Computed values

## Hf4Rh7Si6 in Im-3m
r2SCAN results
minimum Rh–Si interatomic distance: 2.46 Å
minimum Hf–Rh interatomic distance: 2.83 Å

## Zr6GeTe2 in P-62m
r2SCAN results
density of states at the Fermi energy: 0.70 per eV per atom

## RhNi3Ca2 in R-3m
r2SCAN results
ΔHf: -0.24 eV atom⁻¹

## C7H3NO4Pb in P21/c
r²SCAN+rVV10 results
effective mass of electrons along the crystallographic b axis: 2.1 mₑ
me* (2° from [100]): 16 mₑ

## Ca2SbO2Se2 in C2/m
r2SCAN results
density of states at the Fermi energy: 0.20 per eV per atom

## Ni9MnSi2 in P4/mmm
r2SCAN results
minimum Ni–Si interatomic distance: 2.42 Å
NN Ni–Ni separation: 2.44 Å
minimum Mn–Ni interatomic distance: 2.47 Å

## PtSbSe in P213
r2SCAN results
λ at the reflectance dip: 720 nm
reflectance at the local minimum of the reflection spectrum: 34 %

## InAsSe3 in C2/m
r²SCAN+rVV10 results
mean In Bader volume: 18.3 Å³
mean As Bader volume: 25.3 Å³
mean Se Bader volume: 33.9 Å³

## Cs2PbF8 in C2/m
r2SCAN results
mean Cs Bader volume: 36.2 Å³
mean Pb Bader volume: 13.1 Å³
mean F Bader volume: 16.8 Å³

## Pt3Ni in Imm2
r2SCAN results
mean Bader effective charge QB of Ni: 0.53 e
mean Bader effective charge QB of Pt: -0.18 e

## Bi2MnF11 in C2/c
r²SCAN+U results
mean Bader effective charge QB of Bi: 2.50 e
mean Bader effective charge QB of Mn: 2.28 e
mean Bader effective charge QB of F: -0.66 e

## Li2CsBr2Cl in Cmcm
HSE06 results
calculated VBM–CBM gap: 6.05 eV